Simulation summary

We ran DFT (PBEsol) on hexagonal MgCdZnO3 (space group P6_3mc, #186) and found that its ΔHf is -1.7 eV/atom.

When orthorhombic Sn3Si2Ge (space group Imm2, #44) is calculated with DFT-LDA (remark: without LO-TO splitting), the highest optical phonon frequency at Γ is 388 cm-1.

We ran PET-OMat-S+D3(BJ) (machine-learned potential) on orthorhombic Hg4S2SeTe (space group Amm2, #38) (remark: without LO-TO splitting) and found that its highest optical phonon frequency at Γ is 243 cm-1.

When TaNb2W2Ti (space group Cmmm) is calculated with r2SCAN meta-GGA, the volume is 17 A^3/atom.

We ran r²SCAN+rVV10 on BiGaSeTe2 (space group R-3m) and found that its N(E) within ~0.2 eV of EF is 0.047 states/eV per atom.

When Mn2AlB2 MAB phase (space group Cmmm, #65) (+2% isotropic strain within the (001) plane) is calculated with DFT-LDA, the total magnetic moment per atom is 0.2 μB/atom.

When tetragonal LuY4 (space group I4/m, #87) is calculated with r2SCAN meta-GGA, the ρ0λ along c is 10.43 10⁻¹⁶ Ω m².

When rhombohedral MgLa2SiO6 (space group R-3, #148) is calculated with DFT (PBEsol), the CBM effective mass is 0.96 mₑ.

When tetragonal Ag2Rh5 (space group I4/mmm, #139) is calculated with PET-MAD-S 1.6 (machine-learned potential), the bulk modulus B is 176 GPa.

When trigonal ZrRuI6 (space group P31m, #157) is calculated with r²SCAN+rVV10 (remark: without LO-TO splitting), the highest optical phonon frequency at Γ is 206 cm-1.

When tetragonal TiNbMoAl (space group P4mm, #99) is calculated with BLYP, the volume is 17 A^3/atom.

We ran DFT (PBEsol) on orthorhombic NaLi2Se9 (space group Imm2, #44) and found that its elastic-constant Debye temperature TD is 199.1 K.

When InSn (space group P4/mmm) (+2% uniaxial strain along [100]) is calculated with DFT (PBEsol) (remark: doubtful: the k-mesh, or the interpolation on it, may be too coarse), the volume is 26 A^3/atom.

When tetragonal HfNi2Si2 (space group I4/mmm, #139) (uniaxially strained by -2% along [001]) is calculated with r2SCAN meta-GGA, the volume is 13 A^3/atom.

We ran PET-OMat-S (machine-learned potential) on tetragonal RhAg4 (space group I4/m, #87) (remark: without LO-TO splitting) and found that its highest optical phonon frequency at Γ is 164 cm-1.

When orthorhombic CoB (space group Cmcm, #63) is calculated with DFT (PBEsol), the N(E) within ~0.2 eV of EF is 0.350 states/eV per atom, the average band velocity magnitude at EF is 3.216 10⁵ m/s, the direction-averaged Drude plasma frequency is 3.678 eV and the directionally averaged resistivity–mean free path product is 13.00 10⁻¹⁶ Ω m².